Computed values

Formula  Space group  Case  Functional  Remark  Result
Cd4Zn2S3Te3  P3m1  -  SOGGA  -  lowest optical phonon at the zone centre (negative if imaginary) 19.35 cm⁻¹
CaZrSO6  P312  -  DFT (r2SCAN)  -  energy of formation -2.36 eV/atom
InAlP2  P-4m2  +2% uniaxial strain parallel to [001]  DFT (PBEsol)  without LO-TO splitting  top optical phonon 408 cm-1
FeNiCu2  P4mm  -  DFT (LDA)  -  density of states within about 0.2 eV of the Fermi level 0.699 states/eV per atom; mean Fermi velocity 3.756 10⁵ m/s; spin polarisation near the Fermi level -33.81 %; largest spin moment on one atom 2.228 μB; magnetocrystalline anisotropy (positive for an easy axis) 0.038 meV/atom; magnetocrystalline anisotropy per volume (positive for an easy axis) 0.566 MJ/m³
LaLuAl2O6  P-3m1  pressure: 5 GPa  DFT (PBEsol)  -  volume 12.0 Å³/atom
potassium hexafluorostannate (K2SnF6)  Fm-3m  -  DFT (r2SCAN)  doubtful  hole mass (harmonic mean over directions) 3.994 m_e
ScCrC2  P4/nmm  -  DFT (PBEsol)  -  energy of formation -0.29 eV/atom
NaAg2AlF6  Fm-3m  pressure: 6 GPa  DFT (LDA)  -  mean electron mass 0.42 m_e